silicon dangling bond with C_2O back-bonds near the interface of a SiO2 layer on 3C-SiC(001), 0.8 Å into the 3C-SiC from interface 1
functional: HSE06 hybrid DFT
remark: one site in one model; this method missed its lab check
isotropic 29Si hyperfine splitting constant of the atom bearing the most spin density, in the 0 charge state: -688.4 MHz

O vacancy with added 2 H near the interface of SiO2 on Si(001) (model 3), z = 0.3 Å into Si, with z = 0 at interface 1
functional: HSE06 hybrid DFT
remark: one site in one model; this method missed its lab check
isotropic 29Si hyperfine splitting constant of the atom bearing the most spin density, in the +1 charge state: -810.2 MHz